Within MACE-MPA-0 (machine-learned potential), uranous-uranic oxide (U₃O₈) (Cmmm, no. 65) (started as C222) is found to have an energy difference ΔE with respect to the Cmmm phase of 0.00 meV/atom.